Calculated properties

Calculations on PTO (No. 160) with MACE-MPA-0 (machine-learned potential) yield a frequency of the lowest Γ-point optical mode (negative values denote imaginary frequencies) of 60.29 cm^-1. With r2SCAN meta-GGA, we obtain for Au5AgSn6 (No. 164) a formation enthalpy of -0.11 eV atom⁻¹.